trigonal AlNO4 (P3121, #152) / LAK / electron effective mass 0.54 m0
tetragonal NaLiI6O16 (P-4, #81), +1.6% (100) biaxial strain / r²SCAN+D3(BJ)-ATM (remark: doubtful: the cells may differ in a second way, such as a distortion that only some of them made, so their differences needn't come from the stated change) / electron effective mass 1.32 m0
tetragonal Li2TaSbO6 (P4/m, #83) / MS2 / electron effective mass 0.37 m0
rhombohedral Sc2InGaO6 (R3, #146), +3% uniaxial deformation along [1-100], cell otherwise fixed / r2SCAN / electron effective mass 0.43 m0
monoclinic ZnSnO3 (C2/m, #12) / PBE / electron effective mass 0.16 m0
orthorhombic ZrTi3O8 (C222, #21), shear strain of +3.6% between the [100] and [010] directions / r2SCAN (remark: doubtful: the cells may differ in a second way, such as a distortion that only some of them made, so their differences needn't come from the stated change) / electron effective mass 0.76 m0
alpha-PbO2-type TiO2, -1.5% (010) biaxial strain / GFN1-xTB (tight binding) (remark: doubtful) / electron effective mass 5.34 m0 [measured: unstrained TiO2 (anatase, I41/amd): electron mass = 1 m_e (approximate)]
orthorhombic SrPbTi2O6 (Pmm2, #25) / PBE (remark: doubtful) / electron effective mass 0.66 m0
monoclinic MgZnSi2N4 (P21, #4) / PBEsol / electron effective mass 0.35 m0
InGaS2 (P-6m2) / PBE+D3 / electron effective mass 0.16 m0
Ge8SSe7 (Cm), +2.4% biaxial strain in the (001) plane, other dimensions held / rev-vdW-DF2 / electron effective mass 0.27 m0
InGa2P3 (R3), at 1.5 GPa / revPBE / electron effective mass 0.10 m0
monoclinic Y6InAlN8 (C2/m, #12) / PBEsol (remark: doubtful) / electron effective mass 0.30 m0
SiP, 2D form, biaxially strained in plane by +1% / PBEsol / electron effective mass 0.26 m0
rhombohedral InGaMgO4 (R3m, #160), +1% uniaxial deformation along [0001] / PBEsol / electron effective mass 0.24 m0
triclinic BaPb2As2O8 (P1, #1), +2% (010) biaxial strain / PBE / electron effective mass 0.52 m0
HfZr3O8 (C222), +0.75% biaxial strain in the (001) plane / r2SCAN / electron effective mass 0.68 m0
cubic SnSi3C4 (P-43m, #215), +0.5% (111) biaxial strain / PBEsol / electron effective mass 0.60 m0
SnSi9 (I-4) / GFN1-xTB (tight binding) (remark: doubtful) / electron effective mass 0.41 m0
monoclinic CuGaBr4 (C2/m, #12) / SCAN (remark: doubtful) / electron effective mass 1.10 m0
rhombohedral Sn3PtS7Se (R3m, #160), -0.5% uniaxial deformation along [0001] / PBE / electron effective mass 0.55 m0
tetragonal SnGeO4 (P-421m, #113) / r2SCAN / electron effective mass 0.22 m0
monoclinic ScSb3Se3Te3 (Cm, #8) / LDA (remark: doubtful) / electron effective mass 0.23 m0
orthorhombic NaLaTi2O6 (Amm2, #38), shear strain of +5.4% between the [010] and [001] directions / PBE / electron effective mass 0.84 m0